Computed values

According to r2SCAN meta-GGA, a two-dimensional (2D) nanosheet of ZnCo3Br8 has a maximum spin magnetic moment on a single atom of 2.591 Bohr magnetons.

According to LDA+U, MgZnV2F10 in C2 has a maximum spin magnetic moment on a single atom of 1.858 Bohr magnetons and a mixing energy relative to MgVF5 and ZnVF5 in the C2/c structure of -0.315 meV per atom.